First-principles data

Formula	Symmetry	Case	Functional	Result
TiZnLi2O4	P2_1	-	r2SCAN	mass density 3.53 g/cm³; energy relative to competing phases 33 meV atom⁻¹; atomisation energy per atom 5.11 eV/atom
LiCoS2O8	C2/m	element: Li	r²SCAN+U	average binding energy of the Li atoms 5.90 eV/atom; average voltage for complete lithium deintercalation 5.90 V; volume expansion on Li insertion, relative to the empty host -3.1 %; energy above competing phases after complete Li removal 78 meV atom⁻¹; average deinsertion voltage V_av (100% of Li removed) 5.90 V
Ni3CaCs4F12	R-3m	-	r2SCAN	E_f -2.89 eV/atom
FrLaS2	R3m	-	HSE06	computed band-gap energy 3.48 eV